Calculations on Au1 Ta2 (I4/mcm) (constrained to the Zr₂Au lattice) with r²SCAN+SOC yield an average DOS within approximately ±0.2 eV of the Fermi level of 0.979 states/eV per atom.
Calculations on Ag1 S6 Sb3 (P-1) (constrained to the AgBi₃S₆ lattice) with AM05 yield an average DOS within approximately ±0.2 eV of the Fermi level of 0.487 states/eV per atom.
With DFT (PBEsol), we obtain for W2Nb2CN (P3m1) an average DOS within approximately ±0.2 eV of the Fermi level of 0.487 states/eV per atom, an arithmetic mean of the Voigt and Reuss shear moduli of 140.8 GPa, a Young's modulus (Voigt–Reuss–Hill average) of 362.3 GPa, a second-order elastic constant C11 of 478.9 GPa, a second-order elastic constant C12 of 146.9 GPa and a second-order elastic constant C13 of 203.8 GPa.
With HSE12s, we obtain for ZrRu2Zn (P4/mmm) an average DOS within approximately ±0.2 eV of the Fermi level of 0.544 states/eV per atom, a Fermi-surface average of v_F of 5.369 10⁵ m/s, an arithmetic mean of the Voigt and Reuss shear moduli of 88.25 GPa, a Young's modulus (Voigt–Reuss–Hill average) of 230.5 GPa, a second-order elastic constant C11 of 296.6 GPa and a second-order elastic constant C12 of 151.9 GPa.
Calculations on Hf2 N1 Sc1 (Cmmm) with SOGGA11 yield an average DOS within approximately ±0.2 eV of the Fermi level of 0.722 states/eV per atom, a Fermi-surface average of v_F of 3.322 10⁵ m/s, a free-carrier plasma energy averaged over all directions of 3.804 eV and a (ρλ)_avg over directions of 13.11 10⁻¹⁶ Ω m².
Calculations on Al1 Sc2 Zn1 (P4/mmm) (under biaxial strain of +3% in the (110) plane) with HSE06 hybrid DFT yield an average DOS within approximately ±0.2 eV of the Fermi level of 0.436 states/eV per atom, a Fermi-surface average of v_F of 4.649 10⁵ m/s, a strain energy per atom of 18.88 meV per atom and an average in-plane stress (σ_xx + σ_yy)/2 (tensile > 0) of 4.947 GPa.
Calculations on Bi2 Hg3 I2 (P-1) with HSE06+D3(BJ) yield an average DOS within approximately ±0.2 eV of the Fermi level of 0.057 states/eV per atom.
With GFN1-xTB (tight binding), we obtain for epsilon-TiO an average DOS within approximately ±0.2 eV of the Fermi level of 0.833 states/eV per atom.
With WC, we obtain for Ga2 N1 P1 (P3m1) (under biaxial strain of +2.4% in the (10-10) plane) (remark: doubtful: the average over energy may be far from the value at the Fermi level itself, and can even change the other way) an average DOS within approximately ±0.2 eV of the Fermi level of 0.085 states/eV per atom.
Calculations on fcc Ir (under biaxial strain of -1.6% in the (111) plane) with HSE06 hybrid DFT yield an average DOS within approximately ±0.2 eV of the Fermi level of 0.690 states/eV per atom and a Fermi-surface average of v_F of 9.800 10⁵ m/s.
With DFT-LDA, we obtain for C1 O1 Ti2 (I4₁/amd) an average DOS within approximately ±0.2 eV of the Fermi level of 0.389 states/eV per atom.
Calculations on GeP (R-3m) with r²SCAN+D3(BJ) yield an average DOS within approximately ±0.2 eV of the Fermi level of 0.035 states/eV per atom.
Calculations on Cu3Al (Imm2) with r2SCAN meta-GGA yield an average DOS within approximately ±0.2 eV of the Fermi level of 0.279 states/eV per atom and a Fermi-surface average of v_F of 9.256 10⁵ m/s.
Calculations on ordered Zr₀.₅Ti₀.₅Mn₂ (F-43m) with r2SCAN meta-GGA (remark: doubtful) yield an average DOS within approximately ±0.2 eV of the Fermi level of 0.822 states/eV per atom, a DOS spin polarization near E_F of 69.07 % and a highest spin moment of any atom of 1.816 μ_B.
With DFT (PBEsol), we obtain for Ti3Ir2Ga3 (P-62m) an average DOS within approximately ±0.2 eV of the Fermi level of 0.428 states/eV per atom, an arithmetic mean of the Voigt and Reuss shear moduli of 76.70 GPa, a Young's modulus (Voigt–Reuss–Hill average) of 199.0 GPa, a second-order elastic constant C11 of 249.5 GPa, a second-order elastic constant C12 of 137.4 GPa and a second-order elastic constant C13 of 103.2 GPa.
Calculations on WPtNi (P4/nmm) with DFT (PBEsol) yield an average DOS within approximately ±0.2 eV of the Fermi level of 1.170 states/eV per atom, a DOS spin polarization near E_F of -46.04 %, an arithmetic mean of the Voigt and Reuss shear moduli of 101.5 GPa, a Young's modulus (Voigt–Reuss–Hill average) of 270.2 GPa, a second-order elastic constant C11 of 478.9 GPa and a second-order elastic constant C12 of 122.1 GPa.
Calculations on Ga1 Pd4 (Cmmm) (constrained to the Pd₄Si lattice) with DFT-LDA yield an average DOS within approximately ±0.2 eV of the Fermi level of 0.555 states/eV per atom.
Calculations on Ga2 V2 Y1 (I4/mmm) (at p = 10 GPa) with AM05 yield an average DOS within approximately ±0.2 eV of the Fermi level of 0.915 states/eV per atom.
With DFT (PBEsol), we obtain for Sc2 Si1 (P-62m) (constrained to the Ti₂Si lattice) an average DOS within approximately ±0.2 eV of the Fermi level of 1.109 states/eV per atom.
With rVV10, we obtain for Hf1 Te2 (P6₃mc) ((0001) plane strained biaxially by +2%, remaining dimensions unchanged) an average DOS within approximately ±0.2 eV of the Fermi level of 0.234 states/eV per atom, a strain energy per atom of 6.876 meV per atom and an average in-plane stress (σ_xx + σ_yy)/2 (tensile > 0) of 1.655 GPa.
With vdW-DF2, we obtain for Ta1 W6 (R-3m) an average DOS within approximately ±0.2 eV of the Fermi level of 0.417 states/eV per atom.
With r²SCAN+SOC, we obtain for Rh2ZnIn (P4/mmm) an average DOS within approximately ±0.2 eV of the Fermi level of 0.313 states/eV per atom and a Fermi-surface average of v_F of 6.296 10⁵ m/s.
Calculations on Rh3 Ti1 (Pm-3m) (ε_[111] = +1.5%, uniaxial) with BEEF-vdW yield an average DOS within approximately ±0.2 eV of the Fermi level of 0.982 states/eV per atom, a Fermi-surface average of v_F of 3.866 10⁵ m/s, a strain energy per atom of 3.590 meV per atom and a uniaxial stress (tension positive) of 5.650 GPa.
Calculations on Au4AgIn (C2/m) with WC yield an average DOS within approximately ±0.2 eV of the Fermi level of 0.319 states/eV per atom.